Formula  Space group  Case  Method  Remark  Result
α-Al2O3  R-3c  Ga on Al's site next to Zr on Al's site, charge 0, spin 1/2, about C1 symmetry, nucleus: Zr with 6 O at 2.00 to 2.19 Å, part of the defect and with the most spin  PBEsol on HSE06 geometries  this charge is never the stable one  N↑ − N↓ in the atom's Voronoi cell 0.661 electrons
zinc-blende GeSi  -  Ca_{Ge}  r2SCAN with HSE06 band edges  -  maximum stable charge state 1 e
amorphous GaZnO_x (Ga/Zn = 1/5)  -  10 O atoms (those within 4 Å of the defect) at an O vacancy (charge 0; the missing O was bonded to 5 Zn; nearest metals Zn at 1.9 Å, Zn at 2.0 Å, Zn at 2.1 Å, Zn at 2.4 Å and Zn at 2.6 Å)  r2SCAN  not checked against measurements; a learned potential made the glass  average initial-state O 1s core-level binding energy shift relative to the same atoms in the defect-free structure 0.10 eV
surface-bound CH2CC on aluminum-terminated Ni2Al3(10-11)  -  -  optB88-vdW//rev-vdW-DF2  the same calculation in rev-vdW-DF2 missed its lab check  formation energy ΔEf with respect to gaseous CH4 and H2 3.32 eV
reaction of HfF3-NHHf(OH)3 (a model cluster for the oxidized hafnium nitride surface) with H2O2 in water that breaks the Hf–N bond without O–O cleavage  -  1 M etchant, 3 more waters treated explicitly, bond from the metal to the incoming group forms first  r2SCAN-D4/SMD//B3LYP-D4  this method missed its lab check; includes the metal's uptake of water; the metal may hold too few waters; forms with a further bridge, which can be much lower, were left out  complexation free energy at 25 °C (reactant complex minus separated reactants) -178.1 kJ mol⁻¹; ΔG‡(TS1) vs. separated reactants (Hf–O formation, 25 °C) -156.2 kJ mol⁻¹; relative free energy ΔG of IM1 at 25 °C (bond still intact, new ligand other than water at the metal centre, separated reactants taken as zero) -190.0 kJ mol⁻¹; relative free energy of the second transition structure (H transfer) at 25 °C, with the sum of the isolated reactants set to zero -188.8 kJ mol⁻¹; G(INT2) − G(separated reactants) at 25 °C (bond intact, new non-aqua ligand on the metal) -211.2 kJ mol⁻¹; Gibbs free energy of TS3 (Hf-N bond cleavage) relative to the separated reactants at 25 °C -147.1 kJ mol⁻¹
wurtzite gallium mononitride  P6_3mc  P_{N}–P_{N}, charge +1, spin 1/2, about Cs symmetry, nucleus: Ga with 4 N at 1.94 to 1.96 Å, 3.3 Å from the atom with the most spin, mean of 2 alike  r2SCAN on HSE06 geometries  this charge is never the stable one; the isotropic part lacks core polarization; in a test radical the isotropic part was over 25% off the all-electron value  isotropic hyperfine parameter a(⁶⁹Ga) -8.98 MHz; b(⁶⁹Ga) (axial hf term, A∥ = a + 2b) 1.02 MHz
Ti2CN  I4_1/amd  chlorine trapped by the titanium vacancy  RPBE on rescaled r2SCAN geometries  not checked against measurements; the lowest interstitial has a host atom off its site, which may take a high barrier to reach; in the undisturbed crystal it would dissolve less, bind to vacancies much more strongly and perhaps move faster; the small cell strains the interstitial, raising its energy  log10 of the vacancy concentration per host atom required to trap 50% of the Cl at 100 °C -72.5; log10 of the vacancy concentration per host atom required to trap 50% of the Cl at 400 °C -40.3; log10 of the vacancy concentration per host atom required to trap 50% of the Cl at 800 °C -25.3
silicon vacancy on the silicon-terminated (112) face of MoSi2 (C11b)  -  surface atoms displaced to the lowest-energy structure found in the as-cut cell  PBEsol  the same calculation in r2SCAN missed its lab check on pure metals' adatoms; may depend on the cell's size; this form of the face wouldn't be stable in equilibrium  migration barrier along [11-1] 1.11 eV; migration barrier across [11-1] 0.22 eV